Computed values

Calculations on NbRu₂Ti in No. 225 (spin-orbit: if heavy) with linear response in r2SCAN yield a r2SCAN e-ph coupling parameter λ (incl. SOC correction, if any) of 1.21.
With linear response in r2SCAN, we obtain for Ag₃Cs₂ in No. 164 (spin-orbit: if heavy) a r2SCAN e-ph coupling parameter λ (incl. SOC correction, if any) of 0.54.
Calculations on B2 LaMg in No. 221 (spin-orbit: if heavy) with linear response in r2SCAN yield a r2SCAN e-ph coupling parameter λ (incl. SOC correction, if any) of 0.62.
Calculations on orthorhombic nickel germanide with linear response in r2SCAN yield a r2SCAN e-ph coupling parameter λ (incl. SOC correction, if any) of 0.22.
Calculations on InMoN₂ in No. 156 (spin-orbit: if heavy) with linear response in r2SCAN yield a r2SCAN e-ph coupling parameter λ (incl. SOC correction, if any) of 0.63.
Calculations on Ga₂Pd in No. 225 (spin-orbit: if heavy) with linear response in r2SCAN yield a r2SCAN e-ph coupling parameter λ (incl. SOC correction, if any) of 0.83.
Calculations on Al₃Be in No. 221 (spin-orbit: if heavy) with linear response in r2SCAN yield a r2SCAN e-ph coupling parameter λ (incl. SOC correction, if any) of 0.60.
Calculations on LaSi₂ (lanthanum disilicide) in No. 191 (spin-orbit: if heavy) with linear response in r2SCAN yield a r2SCAN e-ph coupling parameter λ (incl. SOC correction, if any) of 1.09.
Calculations on NbV2 in Fd-3m (spin-orbit: if heavy) with linear response in r2SCAN yield a r2SCAN e-ph coupling parameter λ (incl. SOC correction, if any) of 1.19.
Calculations on AgK₃ in No. 12 (spin-orbit: if heavy) with linear response in r2SCAN yield a r2SCAN e-ph coupling parameter λ (incl. SOC correction, if any) of 0.19.
Calculations on CaIn₂MoZr₂ in No. 123 (spin-orbit: if heavy) with linear response in r2SCAN yield a r2SCAN e-ph coupling parameter λ (incl. SOC correction, if any) of 0.55.
Calculations on Sc₆Zr₂C₆NH in No. 225 (spin-orbit: if heavy) with linear response in r2SCAN yield a r2SCAN e-ph coupling parameter λ (incl. SOC correction, if any) of 0.53.